Simulation summary

We ran PET-OMat-S+D3(BJ) (machine-learned potential) on Ag₃CuTe₈Y₄ [P4̄] and found that its average volume per atom is 34.9 Å^3/atom.
When CGe₄Si₄Sn [Cm] (ε_biax = +0.75% in the (100) plane) is calculated with PET-OMat-S (machine-learned potential), the average volume per atom is 20.6 Å^3/atom.